Simulation summary

compound, space group, method, remark, result
Ga2Si2O7, C2/c, TPSS, doubtful: it includes the strain energy of another functional's geometry, ΔEf -2.40 eV/atom
wurtzite boron nitride, -, DFT-PBE, -, me* 0.42 m₀
AlGaIn2O6, R3, DFT-PBEsol, -, ΔEf -2.05 eV/atom
ilmenite-type zinc metastannate, R-3, DFT-PBE, -, minimum optical phonon frequency ω_min at the Γ point (imaginary modes negative) 104.5 cm^-1; one-third of the trace of the high-frequency dielectric tensor 4.871; static refractive index n(0) averaged over directions 2.207